Calculated properties

formula & space group & functional & theoretical band gap Eg [eV] & experiment \\
\hline
CuMnSeI & Pmm2, No. 25 & HSE & 2.66 & - \\
V3O5 & Cmcm, No. 63 & r2SCAN+U & 0.00 & V3O5 (semiconducting low-temperature phase, P2/c): optical gap = 0.62 eV (single crystal, 296 K, direct-transition plot, approximate, reflectance) \\
LuBiTe3 & P3m1, No. 156 & HSE & 1.51 & - \\
Tl2AgGaF6 & R-3, No. 148 & r²SCAN & 3.42 & - \\
LiBF4 & Pmn21, No. 31 & PBE0 & 12.03 & - \\
Zn2AlGe2As5 & C2, No. 5 & HSE & 1.25 & - \\
Li3AlGeO5 & Pna21, No. 33 & r2SCANh & 5.88 & - \\
PbMg6O8 & Cmmm, No. 65 & HSE & 3.52 & - \\
ZrPdSi & Pnma, No. 62 & GGA-PBE & 0.00 & - \\
ScSBr & P3m1, No. 156 & HSE & 3.64 & - \\
CuW3TeI5 & P-1, No. 2 & r2SCAN+rVV10 & 1.40 & - \\
Sr2LuNbO6 & I4/m, No. 87 & HSE & 4.89 & - \\
ZrIrSi & P-62m, No. 189 & r²SCAN & 0.00 & ZrIrSi (C37 (Co2Si type), Pnma): band gap = 0 eV (a metal, no gap) \\
Ca3C3S & Cm, No. 8 & r²SCAN & 1.12 & - \\
SrCd2I6 & P-3m1 & HSE06+D3 & 3.19 & - \\
CsBaBi & F-43m, No. 216 & HSE & 1.02 & - \\
Ag2ZnSiO4 & Pc, No. 7 & r²SCAN & 1.05 & - \\
TlOF & Fddd, No. 70 & HSE & 0.68 & - \\
irarsite (IrAsS) & P213 & HSE & 2.43 & - \\
MnF4 & P-1 & r2SCAN+U & 1.41 & - \\
Ru3As4Te2 & P21/c & HSE & 1.54 & - \\
ThGe2O6 & P-31m & r²SCAN & 5.12 & - \\
Y2S3 & Pnma & HSE & 1.41 & Y2S3 (monoclinic, P21/m): band gap = 2.58 eV \\
Mn3Si2F6 & R-3m, No. 166 & r2SCAN+U & 1.94 & - \\